Si-doped SnO$_2$ (P42/mnm, 3.12% of Sn sites substituted, 8.6×10²⁰ cm⁻³) (periodic array of neutral dopants, at the undoped r2SCAN lattice, no spin-orbit coupling) was studied in LAK on r2SCAN geometries (remark: not checked against measurements), where its dopant scattering strength for electrons 1.28 eV from the band edge at scattering vector 0.66 Å⁻¹, as rms matrix element times cell volume equals 21 eV Å³. Within PBE0-D3(BJ), the gas-phase reaction Bi(hmds)3 → Bi(hmds)2 + hmds (hmds: bis(trimethylsilyl)amido) (remark: not checked against measurements) is found to have a bond dissociation enthalpy at 298 K of 228.9 kJ/mol and a reaction entropy ΔS$_r$ (298 K, 1 bar) of 286 J/(mol K). The reaction OH* + nPrCOOH → C4H7O2* + H2O (nPrCOOH = butanoic acid) on amorphous HfO$_2$ film surface with an areal OH density of 6.7/nm² (1.19 nm² cell, gas at 10 Pa) was studied in transition-state theory on optB88-vdW//r2SCAN+rVV10 (remark: r2SCAN+rVV10 missed its lab check on sticking probabilities; an upper limit; no saddle was found; one patch of a glass that a learned potential made; other bonds change too; with estimated vibrations), where its base-10 logarithm of the per-site net rate in s⁻¹ at 150 °C, assuming no competing reactions equals 4.4, its base-10 logarithm of the per-site net rate in s⁻¹ at 250 °C, assuming no competing reactions equals 4.4, its base-10 logarithm of the per-site net rate in s⁻¹ at 350 °C, assuming no competing reactions equals 4.3 and its base-10 logarithm of the per-site net rate in s⁻¹ at 450 °C, assuming no competing reactions equals 4.3. Within hybrid DFT (HSE06), an O atom (bonded to 2 Si at 1.62 to 1.63 Å with an angle of 137°; 5.7 Å into the amorphous SiO2 from the interface) in a stack of relaxed Si$_{0.25}$Ge$_{0.75}$(001) capped with SiO$_2$ (remark: one small model of the interface; the alloy is an ordered stand-in) is found to have a net charge on O from ground-state IAO population analysis of -0.92 e. Within transition-state theory with Eckart tunneling on r2SCAN-D4//ωB97X-D3(BJ), the gas-phase reaction SiCl3(CH2CH2CH3) + Si(OH)(CH3)(OSiH3)2 → Si(CH3)(OSiH3)2(OSiCl2(CH2CH2CH3)) + HCl (second reactant: a molecular model of a silanol beside a methyl; surface modeled: a low-k organosilicate) (remark: not checked against measurements; part of the path wasn't followed, so the barrier may be higher) is found to have a log10 k at 100 °C (high-pressure limit, k in cm³ molecule⁻¹ s⁻¹) of -24.6, a log10 k at 200 °C (high-pressure limit, k in cm³ molecule⁻¹ s⁻¹) of -23.1, a log10 k at 300 °C (high-pressure limit, k in cm³ molecule⁻¹ s⁻¹) of -22.2 and a log10 k at 400 °C (high-pressure limit, k in cm³ molecule⁻¹ s⁻¹) of -21.5. Within DD-RSH-CAM, a Ga substitutional on Ge (GaGe) in quartz-type germanium oxide (remark: not converged with the cell's size; the host's gap may be too wide; this method missed its lab check) is found to have a (3+/0) transition level above the valence band of 3.23 eV and a (3+/0) transition level below the conduction band of 5.44 eV. a free pair of neutral copper and molybdenum atoms (lowest electronic state found, relative to the separate atoms) was studied in scalar-relativistic MP2 (remark: not checked against measurements), where its interatomic potential energy U(r) at r = 2.2 Å equals -1.021 eV. Within r2SCAN-D4//ωB97X-D3(BJ), the gas-phase ion-pair formation e⁻ + In(allyl)3 → In(allyl)2⁺ + allyl⁻ + e⁻ (remark: not checked against measurements) is found to have a thermochemical threshold E$_{th}$(0 K) of 7.33 eV. Within HSE06 on r2SCAN geometries, an O atom (bonded to 1 In, 2 Ga and 1 Zn; 2.98 Å from the defect) at an O vacancy (charge +2; the missing O was bonded to 1 In, 1 Ga and 1 Zn; nearest metals Zn at 2.3 Å, Ga at 2.7 Å, In at 3.0 Å, In at 3.1 Å and Ga at 3.4 Å) in amorphous mixed oxide of indium, gallium and zinc in the atomic proportions 2:1:2 (remark: such values missed their lab check; a learned potential made the glass) is found to have a ¹⁷O NMR quadrupolar coupling parameter C_Q of -3.32 MHz. amorphous InGaZnO$_4$ (quenching rate = 3 K/ps) containing one interstitial N$_2$ molecule (Fermi level at the conduction band minimum, against N2 gas) was studied in HISS (remark: a learned potential made the glass; not checked against measurements; without dispersion), where its standard deviation of the formation energy across sites adjacent to voids in charge state 0 equals 0.29 eV. Si on Cu's site in CuAl (C2/m) (the 2a Cu site, cell with β = 125°) was studied in RPBE (remark: not checked against measurements), where its defect formation energy relative to the lowest-energy Si site at the Cu-rich limit where a native defect becomes spontaneous equals 0.63 eV, its defect formation energy relative to the lowest-energy Si site at the Al-rich limit where a native defect becomes spontaneous equals 0.00 eV and its defect formation energy relative to the lowest-energy Si site, with chemical potentials halfway between their extremes equals 0.24 eV. Within B2GP-PLYP-D3(BJ)//ωB97X-D3(BJ), the gas-phase dissociative electron attachment e⁻ + PH2(NH2) → PH(NH2) + H⁻ (remark: not checked against measurements; a structure keeps a stray imaginary mode) is found to have a thermochemical threshold E$_{th}$(0 K) of 2.57 eV. Within r2SCAN+rVV10, the reaction Si-OH + NH3 → Si-NH2 + H2O of one molecule with one Si-OH bond in amorphous SiO2 with one OH group to six Si (modelled as Si36O75H6) (at one 1.61 Å bond picked as typical, with the attacked Si bonded to 4 O, and the leaving O to 1 H and 1 Si at an angle of 119° to the bond, in the product) (remark: the glass is a bond-switching model) is found to have a net Bader charge of the silicon atom under attack of 3.23 e and a Bader charge on the N atom of the molecule of -1.67 e. Within ωB97X-D3(BJ), gaseous Nb(OEt)4⁺ (singlet, cation of: tetraethoxoniobium) is found to have a center–ligand internuclear distance R(Nb–O) of 1.817 Å, a narrowest O–Nb–O angle of 109 degrees and a θ$_{max}$(O–Nb–O) of 110 degrees. Within transition-state theory on optB88-vdW//r2SCAN+rVV10, Mo(CO)6 adsorbed on a full inhibitor layer of (dimethylamino)trimethylsilane (bound by SiMe3(NMe2) + H* → SiC3H9* + C2H7N; 2.8 per nm²), less one molecule per cell, on amorphous SiO$_2$ film surface with an areal OH density of 4.1/nm² (1.45 nm² cell) (remark: not checked against measurements; one patch of a glass that a learned potential made; the slab has a lower form; with estimated vibrations) is found to have an Arrhenius parameter E$_a$ of molecular desorption at 250 °C of 0.69 eV, a base-10 logarithm of the rate constant for desorption of the intact molecule in s⁻¹ at 150 °C of 8.2, a base-10 logarithm of the rate constant for desorption of the intact molecule in s⁻¹ at 250 °C of 9.8 and a base-10 logarithm of the rate constant for desorption of the intact molecule in s⁻¹ at 350 °C of 10.8. tetragonal (P42/nmc) Hf0.5Zr0.5O2 with uncompensated vacancies on 3.12% of the O sites (clamped to the polar phase's (111) plane at -2% biaxial strain, in its own lowest orientation, one quasi-random Hf16Zr16O62 cell) was studied in DFT-PBEsol (remark: not checked against measurements; the tetragonal cell is distorted, and is tetragonal only on average; the atoms moved further after the cell was relaxed, which leaves some stress), where its mean electronic dielectric constant equals 5.85.